Computed values

At the SG4 level, Li<sub>2</sub>ZnSiTe<sub>4</sub> (P1) (remark: doubtful: it includes the strain energy of another functional's geometry) shows a formation enthalpy of -0.4 eV atom⁻¹.

At the PBEsol level, NaCu3S2 (R-3m) shows a formation enthalpy of -0.3 eV atom⁻¹.

According to LDA, Pb<sub>3</sub>STe<sub>2</sub> (P-3m1) (remark: doubtful: it includes the strain energy of another functional's geometry) has a formation enthalpy of -0.4 eV atom⁻¹.

According to MACE-MPA-0 (machine-learned potential), YMn2C2 (I4/mmm) has a formation enthalpy of -0.3 eV atom⁻¹.

According to HSE06+D3(BJ), Ti<sub>2</sub>Pt<sub>2</sub>S<sub>6</sub>TeSe (P1) (remark: doubtful: it includes the strain energy of another functional's geometry) has a formation enthalpy of -0.9 eV atom⁻¹.

According to HSE06, NiAuCu<sub>3</sub>In (P-6m2) (remark: doubtful: it includes the strain energy of another functional's geometry) has a formation enthalpy of 0.0 eV atom⁻¹.

At the r2SCAN level, Ba<sub>3</sub>Au<sub>2</sub>P<sub>4</sub> (C2/m) shows a formation enthalpy of -0.9 eV atom⁻¹.

At the LDA level, KBaBi (F-43m) shows a formation enthalpy of -0.7 eV atom⁻¹.